Calculated properties

crystal	symmetry	system	method	result	expt.
6H-Ba3ZnIr2O9	-	-	r2SCAN	net magnetization 0.00 μ_B/atom	-
Pb2MgTeO6	C2/m, no. 12	-	r2SCAN+U	calculated density 8.61 g/cm^3	-
La3Pt8Ga3	C2/m	neutral La vacancy	r2SCAN	total magnetic moment change ΔM upon vacancy formation 0.00 μ_B	-
TaW3B4	Pmm2	(110) surface	PBEsol	surface energy γ 2.91 J/m2	-
ferroelectric LiNbO3	R3c, no. 161	-	HSE06	calculated band gap 5.13 eV	band gap = 4.0 eV (approximate)
Rb2Ga2Sb2O7	P-3m1	-	r2SCAN	net magnetization 0.00 μ_B/atom	-
Pd6Ag2S	Fm-3m	-	HSE06	average volume per atom 16.0 Å^3/atom	-
Ni3GaSn2	P6/mmm, no. 191	-	r2SCAN	formation energy from the elements -0.23 eV atom⁻¹	-